DFT results

The (01-1) surface of Cu2InAlSe3S [P1] was studied in r2SCAN, where its E_surf equals 0.45 J m⁻². CdZnSn2Sb4 [I-4, tetragonal] was studied in Boltzmann equation in r2SCAN+rVV10 (remark: without scattering by electrons), where its highest-to-lowest directional ratio of lattice thermal conductivity κ_l at 300 K obtained by solving the BTE with r2SCAN force constants equals 1.04, its minimum principal component of κ_ph(300 K) from the BTE at the r²SCAN level equals 7.00 W/m·K and its average lattice thermal conductivity at 300 K (r2SCAN+rVV10) equals 7.2 W/m·K.